formula  space group  functional  remark  total magnetic moment per atom [Bohr magnetons per atom]
Mg32SnC15  Im-3m  r2SCANh  -  0.00
ferroelectric LiTaO3  R3c  DFT-r2SCAN  -  0.00
TbPt2In  Pnma, #62  DFT-r2SCAN  4f moments left out  0.00
beta-Ta2H  -  DFT-r2SCAN  -  0.00
La4CoIn  C2/m  DFT (LDA)  -  0.00
β-DyH2  -  DFT-r2SCAN  4f moments left out  0.00
Sn7MoO16  C2, #5  r2SCANh  -  0.00
BaNiO2  Cmcm  DFT-r2SCAN  -  0.00
Ba2Zn3  Immm  r2SCAN+rVV10  -  0.00
K2AgTaS4  Fddd, #70  r2SCAN+rVV10  -  0.00
LiSbF4  P213  r2SCAN+rVV10  -  0.00
NaTmMo2O8  P4/nnc, #126  DFT-r2SCAN  4f moments left out  0.00
Mn2Pd4AlSn  R-3m, #166  DFT-r2SCAN  -  1.11
CuRhSnS4  Imma, #74  r2SCAN+rVV10  -  0.00
Gd7ScV8F48  Fm-3m, #225  r2SCAN+U  the magnetic order is undecided  0.52
Ba8Sr8Ti15SiO48  I4mm, #107  r2SCANh  -  0.00